First-principles data

| Crystal | Symmetry | Case | Method | Remark | Substitution energy E_sub [eV] |
|---|---|---|---|---|---|
| orthorhombic Hg4S2SeTe | Pmm2 | Se-site I, substituted fraction x = 1/4 | HSE | doubtful: it includes the strain energy of another functional's geometry | 0.4 |
| hexagonal Na3Ca3AlP4 | P6_3mc | P-site Sb (4-fold site), substituted fraction x = 1/16 | PET-OMat-S+D3(BJ) (machine-learned potential) | - | 0.6 |
| trigonal Sc2C (discandium carbide) | P-3m1 | Sc-site Ir, substituted fraction x = 1/18 | GGA-PBEsol | - | 0.5 |
| monoclinic In2Ga3AlAs6 | P2 | Ga-site Sn (site 1 of 2), substituted fraction x = 1/6 | r²SCAN | doubtful | 1.4 |
| orthorhombic Sr2CuO3 (distrontium copper trioxide) | Immm | O-site Se (next to 2 Cu), substituted fraction x = 1/15 | HSE | - | 3.4 |
| Fe5Al8 | I-43m | As substituting for Al (12-fold site), 1 in 16 | BEEF-vdW | doubtful: it includes the strain energy of another functional's geometry | 1.2 |
| Ga3AlP2Sb2 | R3m | Ge substituting for Ga (site 1 of 3), 1 in 12 | SOGGA | doubtful: it includes the strain energy of another functional's geometry | 1.0 |
| trigonal ZrTa5Al2C4 | P-3m1 | Ta-site vanadium (site 3 of 3), substituted fraction x = 1/20 | r²SCAN | - | 0.7 |
| BaZrO3 | I4/mcm | Br substituting for O (6-fold site), 1 in 24 | r²SCAN | - | 5.9 |
| rhombohedral Y8P3Se4S | R-3m | Y-site Sc (next to 2 P, 1 S and 3 Se), substituted fraction x = 1/16 | GGA-PBEsol | - | 0.5 |
| trigonal In2PAs | P3m1 | P-site Te (site 3 of 4), substituted fraction x = 1/12 | OFR2 | doubtful: it includes the strain energy of another functional's geometry | 0.7 |
| monoclinic Cs3NaPb4 | P2_1/m | Pb-site Sn (5-fold site), substituted fraction x = 1/16 | MACE-MPA-0 (machine-learned potential) | - | -0.1 |